First-principles data

| Compound | Symmetry | Theory | net magnetization [μB per atom] |
|---|---|---|---|
| MnPS3 | C2/m | LDA | 0.0 |